Calculated properties

orthorhombic zinc zirconium nitride ZnZr6N4 (Cmcm) | r2SCAN | first-neighbor distance r(Zr–N) 2.20 angstrom | first-neighbor distance r(Zn–Zr) 2.69 angstrom
tetragonal intermetallic Y3Sn2 (P4/mbm) | r2SCAN | orbital-resolved DOS at EF for Y 4d (eV⁻¹ per Y atom) 0.94 | orbital-resolved DOS at EF for Sn 5s (eV⁻¹ per Sn atom) 0.032 | orbital-resolved DOS at EF for Sn 5p (eV⁻¹ per Sn atom) 0.41
tetragonal BiAsO4 (I41/amd) | r2SCAN | average QTAIM atomic volume of Bi 16.2 Å³ | average QTAIM atomic volume of As 7.9 Å³ | average QTAIM atomic volume of O 15.3 Å³
orthorhombic intermetallic Y6ZnAl5 (Cmmm) | r2SCAN | first-neighbor distance r(Y–Zn) 3.09 angstrom | first-neighbor distance r(Y–Al) 3.10 angstrom